Computed values

According to hybrid DFT (HSE06), Ba2MnPtN (P4/mmm, No. 123) (at 4 GPa) (remark: doubtful: differences from other cells or methods may come from unequal k-meshes, smearings or other settings) has a largest single-site spin moment (m_max) of 3.528 Bohr magnetons.